Computed values

With r2SCAN+rVV10, we obtain for one H2 molecule in amorphous Si3N4 (at one cell's lowest site, centred 2.68 Å from the nearest atom of the undisturbed glass, closest contact H to N 2.50 Å) (remark: not checked against measurements; a learned potential made the glass; for the intact gas, which may also react with the glass) an E_sol (vs. free gas, < 0 if bound) of 0.01 eV and a ZPE correction to the solution energy of 0.13 eV. With PBE0-D3(BJ)//ωB97X-D3(BJ), we obtain for gaseous IrF(CO)3 (name: tricarbonylfluoroiridium) (remark: not checked against measurements) a vertical ionization energy of 9.25 eV, an adiabatic ionization energy of 9.12 eV, a vertical electron affinity EA_v of 1.34 eV, an adiabatic electron affinity (AEA) of 1.57 eV and an anion vertical electron detachment energy (VEDE) of 1.70 eV.